Simulation summary

Crystal  Space group  Case  Method  Remark  Result
Sr4FePtO8  Cmmm  -  HSE06  -  net magnetic moment μ 0.29 Bohr magnetons per atom
CaAs2(001) surface  #62  20.7 Å thick film  mBEEF  doubtful  vacuum work function 3.64 eV
RuRh2  #164  -  BLYP  -  electronic DOS in a window of about ±0.2 eV centered on the Fermi energy 1.108 states/eV per atom; avg. Fermi velocity vF 5.375 10⁵ m/s
CdSbO2Cl(010) surface  #11  12.0 Å thick film  r2SCAN  -  mean distance to the closest neighbouring atom 2.155 Å; separation of the film's two opposite outermost atomic planes 10.39 Å; shortest interatomic distance 1.961 Å
Cd4SeSTe2  #82  -  LDA  doubtful: it includes the strain energy of another functional's geometry  formation energy referenced to the I-42d phases of Cd2SeTe and Cd2STe 0.550 meV atom⁻¹
TaMo(110) surface  #139  4.8 Å thick film  EAM (force field)  -  γ_surf 2.50 J m-2
Pt3TeSe5  #146  2D sheet, 2-layer stack  r2SCAN+D3(BJ)  -  cleaving energy 0.48 J m-2
rhombohedral V2O3  -  substitutional Pb on the vanadium site (Pb_V), 1 out of 16  MS1  -  electronic DOS in a window of about ±0.4 eV centered on the Fermi energy 0.255 states/eV per atom; DOS spin polarization near EF 99.85 %; net magnetic moment of the simulation cell (spin only) 29 μB; maximum local spin moment 1.964 μB
ScZnIn  #186  -  PBEsol  -  lowest zone-centre optic mode frequency (negative when imaginary) 91.73 cm^-1
CaIrO4  P21/c  -  HSE12s  -  net magnetic moment μ 0.17 Bohr magnetons per atom
PtPdSn4  #123  substitutional Au on the Pt site (Au_Pt), 1 out of 4  HSE06  -  electronic DOS in a window of about ±0.4 eV centered on the Fermi energy 0.320 states/eV per atom
stannite-type Cu2ZnGeS4  -  substitutional In on the Zn site (In_Zn), 1 out of 5  LDA  doubtful: it includes the strain energy of another functional's geometry  substitution energy 1.30 eV
Cs2Ag2TiS4  P42/mcm  Zr substituting for Ti, 1 in 4  SevenNet-0+D3(BJ) (machine-learned potential)  -  substitution energy -0.13 eV
SiS  #36  2D sheet, number of layers: 1  rVV10  -  E_vac − E_VBM 5.14 eV
RuAl2  Fddd  Bi substituting for Al, 1 in 16  HSE06  doubtful: it includes the strain energy of another functional's geometry  substitution energy 4.50 eV
Ni5GeAs  #123  -  PBEsol+DMFT  -  largest paramagnetic-state d-shell local moment at long times 0.059 μB; largest instantaneous d-electron local moment 0.996 μB